Compound  Space group  System  Functional  Remark  Net magnetic moment [μB per atom]
U2Cu4As5  I4/mmm  -  DFT-LDA  -  0.30
CoNi2Al2  -  (10-11) film, about 9 Å thick (on the ordered crystal's own axes)  HSE06 hybrid DFT  -  0.46
Fe4CoPdNi2  I4mm  (100) surface, 9.0 Å film  DFT (PBEsol)  -  1.79
MnTiVS4  Cm  -  HSE06 hybrid DFT  -  0.48
NiPd  P3m1  -  HSE06 hybrid DFT  doubtful: the run may have ended in a false, metastable or unconverged electronic or spin state  0.62
Pt4CoFe5(110) surface  Pmmm  t_film = 4.3 Å  r2SCAN meta-GGA  -  2.02
GaEu(001) surface  C2/m  t_film = 15.7 Å  DFT (PBEsol)  -  3.50
Cr2W3MoNb2N4  I4mm  -  r2SCAN meta-GGA  -  0.32